Formula & System & Method & Remark & O 1s XPS binding energy shift (initial-state approximation) referenced to the mean of all O sites in the defect-free film [eV] & Defect-induced initial-state shift in the O 1s binding energy of the same atom [eV] \\
\hline
amorphous InGaZnO4 of low density (5.53 g/cm³) & O atom (bonded to 2 In and 1 Ga; 3.81 Å from the defect) at an O vacancy holding two H (charge +2; as one H on metal and a hydroxyl; the missing O was bonded to 2 In, 1 Ga and 1 Zn; nearest metals Ga at 1.7 Å, Zn at 2.0 Å, In at 2.6 Å, In at 2.9 Å and Ga at 3.1 Å) & DFT-r2SCAN & not checked against measurements; a learned potential made the glass; without the cell's charged background, about 0.2 eV higher per unit of positive charge; with the core hole its sign may differ & 0.14 & 0.31 \\
amorphous In-Ga-Zn oxide (In:Ga:Zn = 2:1:1) & O atom (bonded to 4 In; 2.84 Å from the defect) at an O vacancy (charge 0; the missing O was bonded to 2 In and 2 Zn; nearest metals Zn at 1.6 Å, In at 1.9 Å, In at 2.2 Å, Zn at 2.4 Å and In at 3.5 Å) & DFT-r2SCAN & not checked against measurements; a learned potential made the glass; with the core hole its sign may differ & 0.24 & 0.26 \\